Computed values

r²SCAN run on amorphous InGaZnO₄ quenched at 3 K/ps, O atom (bonded to 2 In and 1 Zn; 3.16 Å from the defect) at interstitial H (charge -1; as a hydroxyl; nearest metals Ga at 2.5 Å, Zn at 2.5 Å, In at 2.6 Å, In at 2.6 Å and Zn at 3.3 Å) (remark: such values missed their lab check; a learned potential made the glass; it may ionize in a larger cell; metals trap two of the electrons, and in HSE06 such forms are almost never as stable as charge +1) finished: C_Q(¹⁷O) = 4.10 MHz, EFG asymmetry parameter η = 0.69
r²SCAN run on amorphous multicomponent oxide with In, Ga and Zn cations in a mole ratio of 3:2:1, O atom (bonded to 2 In and 2 Ga; 2.61 Å from the defect) at interstitial H (charge -1; as a hydroxyl; nearest metals Zn at 2.3 Å, Ga at 2.5 Å, In at 2.7 Å, In at 2.7 Å and In at 2.7 Å) (remark: such values missed their lab check; a learned potential made the glass; it may ionize in a larger cell; metals trap two of the electrons, and in HSE06 such forms are almost never as stable as charge +1; includes a lasting rearrangement of the glass) finished: C_Q(¹⁷O) = 3.67 MHz, EFG asymmetry parameter η = 0.46
LAK on r2SCAN geometries run on non-crystalline In-Ga oxide of metal composition In:Ga = 1:1, O atom (neighbours Ga at 1.81 Å (which has 5 O), In at 2.06 Å (5 O), In at 2.10 Å (5 O); 2.47 Å from the defect) at interstitial H (charge -1; as H on metal; nearest metals Ga at 1.7 Å, In at 2.0 Å, Ga at 3.3 Å, In at 3.3 Å and In at 3.4 Å) (remark: such values missed their lab check; a learned potential made the glass; usually not the lowest form at this charge; the sign means little, as η is near 1) finished: C_Q(¹⁷O) = -4.59 MHz, EFG asymmetry parameter η = 0.94
LAK on r2SCAN geometries run on amorphous multicomponent oxide with In, Ga and Zn cations in a mole ratio of 1:3:6, O atom (bonded to 1 In, 1 Ga and 1 Zn; 3.02 Å from the defect) at an O vacancy holding one H (charge +1; as H on metal; the missing O was bonded to 1 Ga and 3 Zn; nearest metals Zn at 1.8 Å, Zn at 1.9 Å, Zn at 2.3 Å, Ga at 2.8 Å and Zn at 3.3 Å) (remark: such values missed their lab check; a learned potential made the glass) finished: C_Q(¹⁷O) = 4.87 MHz
LAK on r2SCAN geometries run on amorphous Ga-Zn oxide (Ga:Zn = 1:1), O atom (bonded to 2 Ga and 2 Zn; 2.87 Å from the defect) at an O vacancy (charge +2; the missing O was bonded to 1 Ga and 3 Zn; nearest metals Zn at 2.0 Å, Zn at 2.3 Å, Zn at 2.5 Å, Ga at 3.2 Å and Ga at 3.2 Å) (remark: such values missed their lab check; a learned potential made the glass; includes a lasting rearrangement of the glass) finished: C_Q(¹⁷O) = 2.48 MHz
LAK on r2SCAN geometries run on non-crystalline In-Zn oxide of metal composition In:Zn = 1:3, O atom (bonded to 4 Zn; 2.38 Å from the defect) at interstitial H (charge +1; as a hydroxyl; nearest metals Zn at 2.2 Å, Zn at 2.3 Å, In at 2.7 Å, In at 2.8 Å and Zn at 2.9 Å) (remark: such values missed their lab check; a learned potential made the glass) finished: C_Q(¹⁷O) = 1.94 MHz
HSE06 on r2SCAN geometries run on In₂O₃ (amorphous), O atom (bonded to 4 In; to 3 In without the defect; 2.95 Å from the defect) at an O vacancy holding one H (charge +1; as H on metal; the missing O was bonded to 3 In; nearest metals In at 2.2 Å, In at 2.2 Å, In at 2.3 Å, In at 3.8 Å and In at 3.8 Å) (remark: such values missed their lab check; a learned potential made the glass) finished: C_Q(¹⁷O) = -3.60 MHz
HSE06 on r2SCAN geometries run on non-crystalline Ga-Zn oxide of metal composition Ga:Zn = 2:1, O atom (bonded to 3 Ga; 3.10 Å from the defect) at an O vacancy holding one H (charge -1; as H on metal; the missing O was bonded to 3 Ga; nearest metals Ga at 1.4 Å, Ga at 1.6 Å, Ga at 2.2 Å, Ga at 3.4 Å and Zn at 3.4 Å) (remark: such values missed their lab check; a learned potential made the glass; metals trap two of the electrons, and in HSE06 such forms are almost never as stable as charge +1) finished: C_Q(¹⁷O) = 6.22 MHz
r²SCAN run on amorphous In-Ga-Zn oxide (In:Ga:Zn = 2:3:1), O atom (bonded to 1 In, 1 Ga and 2 Zn at 1.88 to 2.28 Å), defect-free, quenched sample 1 (remark: such values missed their lab check; a learned potential made the glass) finished: C_Q(¹⁷O) = 4.28 MHz, EFG asymmetry parameter η = 0.84
HSE06 on r2SCAN geometries run on amorphous multicomponent oxide with In, Ga and Zn cations in a mole ratio of 1:1:4, O atom (bonded to 3 In and 1 Zn; 2.92 Å from the defect) at an O vacancy (charge 0; the missing O was bonded to 4 Zn; nearest metals Zn at 1.5 Å, Zn at 1.8 Å, Zn at 1.9 Å, Zn at 3.2 Å and Zn at 3.3 Å) (remark: such values missed their lab check; a learned potential made the glass) finished: C_Q(¹⁷O) = 3.37 MHz
LAK on r2SCAN geometries run on amorphous multicomponent oxide with In, Ga and Zn cations in a mole ratio of 1:4:1, O atom (bonded to 3 Ga at 1.85 to 1.93 Å), sample 2, generated by quenching, no defect introduced (remark: such values missed their lab check; a learned potential made the glass) finished: C_Q(¹⁷O) = 3.99 MHz
r²SCAN run on amorphous multicomponent oxide with In, Ga and Zn cations in a mole ratio of 5:1:6, O atom (bonded to 1 In, 1 Ga and 2 Zn; 2.42 Å from the defect) at an O vacancy (charge +2; the missing O was bonded to 2 In and 2 Zn; nearest metals Zn at 2.3 Å, In at 2.4 Å, Zn at 2.5 Å, In at 2.6 Å and Zn at 3.0 Å) (remark: such values missed their lab check; a learned potential made the glass; the sign means little, as η is near 1) finished: C_Q(¹⁷O) = 2.55 MHz, EFG asymmetry parameter η = 0.96
r²SCAN run on non-crystalline In-Ga oxide of metal composition In:Ga = 1:2, O atom (bonded to 3 Ga at 1.86 to 1.91 Å), sample 2, generated by quenching, no defect introduced (remark: such values missed their lab check; a learned potential made the glass) finished: C_Q(¹⁷O) = 6.68 MHz, EFG asymmetry parameter η = 0.19
LAK on r2SCAN geometries run on amorphous multicomponent oxide with In, Ga and Zn cations in a mole ratio of 2:1:2, O atom (of a hydroxyl; neighbours Zn at 1.93 Å (which has 4 O), Zn at 2.07 Å (4 O), In at 2.43 Å (5 O); H at 0.979 Å; 0.98 Å from the defect) at interstitial H (charge +1; as a hydroxyl; nearest metals Zn at 2.4 Å, Zn at 2.5 Å, In at 2.8 Å, Ga at 3.0 Å and In at 3.1 Å) (remark: such values missed their lab check; a learned potential made the glass; the sign means little, as η is near 1) finished: C_Q(¹⁷O) = -5.45 MHz, EFG asymmetry parameter η = 0.83
HSE06 on r2SCAN geometries run on amorphous multicomponent oxide with In, Ga and Zn cations in a mole ratio of 2:2:1, O atom (bonded to 2 In and 1 Ga at 1.83 to 2.15 Å), sample 4, generated by quenching, no defect introduced (remark: such values missed their lab check; a learned potential made the glass) finished: C_Q(¹⁷O) = -4.85 MHz
LAK on r2SCAN geometries run on amorphous Ga2O3, O atom (neighbours Ga at 1.84 Å (which has 4 O), Ga at 1.88 Å (5 O), Ga at 1.95 Å (3 O); 3.14 Å from the defect) at an O vacancy holding one H (charge -1; as H on metal; the missing O was bonded to 3 Ga; nearest metals Ga at 1.6 Å, Ga at 1.6 Å, Ga at 2.1 Å, Ga at 3.3 Å and Ga at 3.4 Å) (remark: such values missed their lab check; a learned potential made the glass; metals trap two of the electrons, and in HSE06 such forms are almost never as stable as charge +1) finished: C_Q(¹⁷O) = 5.31 MHz, EFG asymmetry parameter η = 0.54
r²SCAN run on amorphous multicomponent oxide with In, Ga and Zn cations in a mole ratio of 5:1:3, O atom (bonded to 2 In and 2 Zn; 3.42 Å from the defect) at an O vacancy (charge 0; the missing O was bonded to 2 In, 1 Ga and 1 Zn; nearest metals In at 1.6 Å, In at 2.0 Å, Zn at 2.5 Å, Ga at 2.8 Å and Zn at 3.6 Å) (remark: such values missed their lab check; a learned potential made the glass) finished: C_Q(¹⁷O) = -2.00 MHz, EFG asymmetry parameter η = 0.59
LAK on r2SCAN geometries run on amorphous multicomponent oxide with In, Ga and Zn cations in a mole ratio of 4:2:3, O atom (bonded to 3 In; to 4 In without the defect; 2.94 Å from the defect) at interstitial H (charge -1; as a hydroxyl; nearest metals In at 2.6 Å, In at 2.8 Å, Zn at 2.8 Å, In at 2.9 Å and Zn at 3.0 Å) (remark: such values missed their lab check; a learned potential made the glass; it may ionize in a larger cell; metals trap two of the electrons, and in HSE06 such forms are almost never as stable as charge +1; the sign means little, as η is near 1) finished: C_Q(¹⁷O) = -4.27 MHz
HSE06 on r2SCAN geometries run on amorphous In-Ga-Zn oxide (In:Ga:Zn = 3:1:1), O atom (bonded to 2 In and 1 Ga; 2.94 Å from the defect) at an O vacancy (charge +2; the missing O was bonded to 4 In; nearest metals In at 2.4 Å, Ga at 2.4 Å, In at 2.6 Å, In at 2.7 Å and In at 2.7 Å) (remark: such values missed their lab check; a learned potential made the glass; the structure isn't a minimum in HSE06) finished: C_Q(¹⁷O) = -3.54 MHz
r²SCAN run on amorphous multicomponent oxide with In, Ga and Zn cations in a mole ratio of 2:1:1, O atom (bonded to 2 In and 1 Ga; 3.00 Å from the defect) at an O vacancy holding one H (charge +1; as H on metal; the missing O was bonded to 1 In and 2 Ga; nearest metals In at 1.9 Å, Ga at 2.4 Å, Ga at 2.7 Å, Zn at 3.2 Å and Zn at 3.3 Å) (remark: such values missed their lab check; a learned potential made the glass) finished: C_Q(¹⁷O) = 5.99 MHz, EFG asymmetry parameter η = 0.22
HSE06 on r2SCAN geometries run on amorphous In-Zn oxide (In:Zn = 5:1), O atom (bonded to 5 In; 2.93 Å from the defect) at interstitial H (charge -1; as a hydroxyl; nearest metals In at 2.6 Å, In at 2.7 Å, In at 2.8 Å, In at 2.9 Å and In at 2.9 Å) (remark: such values missed their lab check; a learned potential made the glass; it may ionize in a larger cell; metals trap two of the electrons, and in HSE06 such forms are almost never as stable as charge +1; includes a lasting rearrangement of the glass) finished: C_Q(¹⁷O) = -1.88 MHz
LAK on r2SCAN geometries run on amorphous multicomponent oxide with In, Ga and Zn cations in a mole ratio of 1:3:2, O atom (bonded to 1 In, 1 Ga and 2 Zn; to 1 In, 1 Ga and 1 Zn without the defect; 2.87 Å from the defect) at an O vacancy holding two H (charge 0; as two H on metals; the missing O was bonded to 2 In, 1 Ga and 1 Zn; nearest metals In at 1.6 Å, Ga at 1.8 Å, Zn at 2.7 Å, In at 3.3 Å and Ga at 3.8 Å) (remark: such values missed their lab check; a learned potential made the glass; the structure isn't a minimum in HSE06; includes a lasting rearrangement of the glass) finished: C_Q(¹⁷O) = 3.47 MHz
HSE06 on r2SCAN geometries run on amorphous multicomponent oxide with In, Ga and Zn cations in a mole ratio of 2:1:3, O atom (bonded to 2 In and 2 Zn; 3.65 Å from the defect) at an O vacancy (charge +2; the missing O was bonded to 1 In, 1 Ga and 2 Zn; nearest metals Zn at 2.1 Å, Zn at 2.1 Å, In at 2.4 Å, Ga at 2.6 Å and In at 3.0 Å) (remark: such values missed their lab check; a learned potential made the glass) finished: C_Q(¹⁷O) = -3.56 MHz
r²SCAN run on non-crystalline In-Ga oxide of metal composition In:Ga = 2:1, O atom (bonded to 4 In at 2.08 to 2.28 Å), sample 1, generated by quenching, no defect introduced (remark: such values missed their lab check; a learned potential made the glass) finished: C_Q(¹⁷O) = -2.38 MHz, EFG asymmetry parameter η = 0.46